Computed values

- Y3O4I (space group Cmcm): DD-r2SCANH with spin-orbit coupling calculated band gap 6.26 eV
- Ag: r2SCAN energy of formation 0.00 eV/atom
- CsScH2As2O8 (space group P-1): HSE06 calculated band gap 6.10 eV
- lithium fluoride LiF: DD-r2SCANH excess of the least direct gap over the band gap by DD-r2SCANH 0.00 eV
- Ge3Si2Te5 (space group Cm): r2SCAN+D4 volume 27.2 Å³/atom
- silver magnesium fluoride Ag2MgF4 (space group I4/mmm), gap: HSE06, wavelength: 589, thickness: 500: an independent-particle absorption spectrum with spin-orbit coupling (PBE, with HSE06's shift) calculated height of the onset of absorption above the band gap with spin-orbit coupling 0.78 eV, spread of the onset of absorption between polarisations with spin-orbit coupling 0.08 eV, absorption coefficient at 589 nm with spin-orbit coupling 0.00 per μm, limiting solar efficiency of a film 500 nm thick with spin-orbit coupling 0.3 %, refractive index at 589 nm with spin-orbit coupling 1.69, birefringence at 589 nm with spin-orbit coupling 0.030
- LiTh4Sb2Te3(0001) surface (space group P-3m1): r2SCAN+rVV10 work function 2.63 eV
- cubic perovskite BaFeO3: r2SCAN+U, harmonic lowest optical phonon at Γ (negative if imaginary) by r2SCAN+U 167 cm⁻¹, highest phonon at Γ without the LO shift by r2SCAN+U 446 cm⁻¹, lowest phonon among the waves that double the cell (negative if imaginary) by r2SCAN+U -49 cm⁻¹, most imaginary phonon (negative, or 0 if there is none) by r2SCAN+U -49 cm⁻¹, top of the phonon spectrum by r2SCAN+U 464 cm⁻¹
- germanium doped with 10^19.95 gallium atoms/cm³ and 10^19.3 arsenic atoms/cm³ at a growth temperature of 650 °C: VASP (PBEsol with hybrid band edges) (remark: in holes, at the solubility limit) log10 of the doping limit per cm³ 20.44
- Tl4SiO4(1 1 0) surface (space group I-4): r2SCAN ionisation energy by the slab's functional 5.11 eV, electron affinity by the slab's functional 2.58 eV
- tantalum arsenide Ta2As (space group P4/nmm): r2SCAN density 13.60 g/cm³, cohesive energy 6.67 eV/atom, states at Fermi level 0.449 per eV per atom
- Si: silicon with 2 Al and 1 As added, and 1 Si removed, in charge state +2, structure 9ae0c6: our DFT code (PBEsol) energy from the start -0.82 eV